Simulation summary

Crystal & Space group & Case & Method & Remark & Result \\
\hline
In₂IrSr & #63 & (001) face, film thickness 16.1 Å & GGA-PBEsol & - & theoretical VBM–CBM gap 0.00 eV \\
ordered Hg₀.₄Mg₀.₆Se₀.₆Te₀.₄ & #8 & - & PET-OMat-S (machine-learned potential) & - & E_f -0.71 eV/atom \\
Y2RuNi & Fm-3m & - & r²SCAN+rVV10 & - & DOS near EF (about ±0.2 eV) 0.528 states/eV per atom; Fermi velocity averaged over the Fermi surface 4.205 10⁵ m/s \\
PtNi₂Co₈ & #12 & - & GGA-PBEsol & - & magnetic moment 1.36 Bohr magnetons per atom \\
Mg6InSn & P4/mmm & Pb substituting for In, 1 in 8 & HSE03 & doubtful & DOS near EF (about ±0.4 eV) 0.404 states/eV per atom \\
AlSc₆N₇ & #166 & Ge substitutional on N (GeN) (site 1 of 4), 4.76% Ge substitution & HSE & doubtful: the moment doesn't fit the electron count, so bands are partly filled on this k-mesh & theoretical E_gap (HOMO-LUMO) 0.000 eV; net spin magnetization integrated over the cell 0.555 μB; largest local magnetic moment (spin contribution) 0.187 μB \\
Ru₆MoCr & #187 & - & r²SCAN & - & theoretical VBM–CBM gap 0.00 eV \\
NiPd₂Te₂ & #72 & - & GGA-PBEsol & - & E_f -0.34 eV/atom \\
ordered Cs₀.₅K₀.₅MgSb₀.₅As₀.₅ & #44 & - & HSE & - & density 3.533 g/cm³; average nearest-neighbor distance 3.054 Å; lattice parameter along the a axis 6.690 Å; b-axis lattice constant 6.723 Å; unit cell dimension c 17.45 Å; average bond length from Sb to its 4 closest atoms 2.928 Å \\
NpNaCO₅ & #31 & neutral O vacancy (VO) (site 3 of 4), 32-site supercell & GGA-PBEsol & - & largest displacement magnitude among host-lattice atoms 0.293 Å \\
Ni₅FeAs & #123 & - & GGA-PBEsol & - & lattice parameter along the a axis 3.571 Å; unit cell dimension c 6.412 Å; density 8.618 g/cm³; average nearest-neighbor distance 2.372 Å; average bond length from As to its 8 closest atoms 2.334 Å \\
D022 Al₃Nb & - & Ni substitutional on Al (NiAl) (site 1 of 2), site fraction 1/27 & HISS & - & DOS near EF (about ±0.4 eV) 0.261 states/eV per atom \\
FeGe₅N₆O₃ & #1 & short dopant–dopant distance & PBE0 & doubtful & theoretical largest eigenvalue gap in the neighborhood of the Fermi level 1.860 eV \\
Y4CS3 & I4/mmm & (100) surface, 8.1 Å film & r²SCAN+D3(BJ) & - & surface energy per unit area 0.89 J m-2 \\
AlRuNbMg & #216 & - & WC & doubtful: it includes the strain energy of another functional's geometry & E_f -0.30 eV/atom \\
Mo2SSe2Te & Cm & - & rVV10 & - & lowest optical-branch frequency at the BZ center (negative for an imaginary mode) 22.46 1/cm \\
Sn₄La₁₀O₃ & #139 & Al substitutional on Sn (AlSn) (9-fold site), site fraction 1/8 & PET-MAD-S 1.6 (machine-learned potential) & - & substitution energy E_sub 1.51 eV \\
Pd₂RhFe₃ & #65 & (100) face, film thickness 7.5 Å & r²SCAN & - & magnetic moment 1.89 Bohr magnetons per atom \\
BiTiSe₂ & #187 & neutral Ti antisite on the Bi site (TiBi), 36-site supercell & r²SCAN & - & DOS near EF (about ±0.4 eV) 0.405 states/eV per atom; degree of spin polarisation around EF 49.26 %; largest local magnetic moment (spin contribution) 1.419 μB \\
BaY2S3 & P-3m1 & (10-10) surface, 10.3 Å film & r²SCAN & - & work function φ 3.58 eV \\
Zn₂Sc₂O₅ & #164 & (10-10) face, film thickness 8.3 Å & SevenNet-l3i5 (machine-learned potential) & - & surface energy per unit area 1.14 J m-2 \\
ordered Mg₀.₂₅Zn₀.₇₅S₀.₂₅Se₀.₇₅ & #156 & (11-20) face, film thickness 7.9 Å & HSE & - & CBM depth below vacuum 3.26 eV \\
Rh₂W & #62 & (010) face, film thickness 4.3 Å & r²SCAN & - & work function φ 4.96 eV \\
MoSi2-type AlAu₂ & - & Li substitutional on Al (LiAl), site fraction 1/9 & rev-vdW-DF2 & doubtful: it includes the strain energy of another functional's geometry & substitution energy E_sub -0.54 eV \\
V₂ZrCaO₈ & #119 & (100) face, film thickness 3.5 Å & PET-OMat-S (machine-learned potential) & - & surface energy per unit area 0.56 J m-2 \\
B8 AlAs & - & Li substitutional on Al (LiAl), site fraction 1/18 & r²SCAN & - & substitution energy E_sub -0.05 eV \\
Co₂IrTi₃ & #123 & Pt substitutional on Co (PtCo), site fraction 1/8 & HSE & doubtful & net spin magnetization integrated over the cell 12.11 μB \\
Ba2SrGaO & P4/mmm & - & GGA-PBEsol & - & bulk modulus K 38 GPa \\
GaTa₄P & #124 & Zn substitutional on Ga (ZnGa), site fraction 1/4 & GGA-PBEsol & - & DOS near EF (about ±0.4 eV) 0.548 states/eV per atom \\
BeCdHg2Te4 & I-4 & - & HSE & - & E_f -0.39 eV/atom \\
Rh₂HfY₂ & #127 & (100) face, film thickness 10.4 Å & GGA-PBEsol & - & work function φ 3.36 eV \\
Y2MnAsO8 & I-4m2 & (100) surface, 10.6 Å film & optPBE-vdW & - & VBM depth below vacuum 5.90 eV \\